Simulation summary

Q: What does HSE06 give for an added F atom (bonded to 2 Zn at 2.07 to 2.13 Å with an angle of 142°; 4.1 Å into the amorphous InGaZnO4 from the interface) at C on O's site with added F (charge +5; 4.4 Å into the amorphous InGaZnO4 from the interface) in a stack of a-SiO$_{2}$-coated a-InGaZnO$_{4}$ (model structure 2) (remark: one small model of the interface; includes a wider rearrangement of the stack; an unsure alignment; atoms move off their sites)?
A: The intrinsic-atomic-orbital (IAO) charge of F (ground state) is -0.73 e.

Task: estimate the HSE06 result for an added F atom (bonded to 2 Ga at 1.93 to 1.99 Å with an angle of 102°; 2.2 Å into the amorphous InGa3Zn2O8 from the interface) at an O vacancy with added 2 F (charge 0; 2.4 Å into the amorphous InGa3Zn2O8 from the interface) in a stack of HfO$_{2}$ on InGa$_{3}$Zn$_{2}$O$_{8}$ (both amorphous) (remark: one small model of the interface).
Answer: intrinsic-atomic-orbital (IAO) charge of F (ground state) -0.47 e